| crystal | space group | functional | electron effective mass [m0] |
|---|---|---|---|
| KCuGaF6 | P21/c | r2SCAN | 18.00 |
| MgBa₂S₂Cl₂ | I4/mmm, #139 | r2SCAN+rVV10 | 0.72 |
| Ho₃ONSe₂ | C2/m, #12 | r2SCAN | 0.98 |
| C₂₆H₃₆Cd₂N₂Se₆ | P-1, #2 | r2SCAN+rVV10 | 3.50 |
| MoNaK₂O₄ | I-4, #82 | r2SCAN+U | 5.20 |
| Na₂Ba₂B₁₀O₁₉H₂ | C2, #5 | r2SCAN | 0.66 |
| C₁₂H₈Eu₂N₄O₁₄ | C2/c, #15 | r2SCAN+rVV10 | 31.00 |
| CsYCuBr5 | C2/c | r2SCAN+rVV10 | 0.85 |